Simulation summary

Formula & Symmetry & Functional & Formation energy [eV/atom] \\
\hline
AgAuGe4P4 & P2/c & PET-OMat-S (machine-learned potential) & 0.14 \\